First-principles data

- the reaction CH3OH* → CH3O* + H* on Ru(0001) precovered with 5.9 CO per nm², 1.02 nm² cell: harmonic transition-state theory on r²SCAN+rVV10//rev-vdW-DF2 (remark: the same calculation in rev-vdW-DF2 missed its lab check on clean surfaces' barriers; any barrier to entering the layer is left out) decadic logarithm of the reactive sticking coefficient at 300 °C in the absence of blocking by the layer -1.1